formula	space group	system	functional	result
Mg2HfGeO6	R3, no. 146	uniaxially strained by +2.4% along [0001]	DFT-HSE06	calculated Eg (direct) 5.885 eV; harmonic average of the effective mass of holes over crystal directions 1.478 mₑ; energy relative to the unstrained structure 4.047 meV/atom; uniaxial stress (tension positive) 5.412 GPa
Zr2SnS4Te2	Cm, no. 8	-	rVV10	density of states N(E) averaged over approximately EF ± 0.2 eV 0.257 states/eV per atom
TiSn2NbTe8	P3m1	-	rVV10	min. optical phonon freq. at Γ (imag. as negative) 12.72 1/cm
LaNiO6Br	P312, no. 149	same cell size and shape as LaNiO6I	DFT-HSE06	B0 103 GPa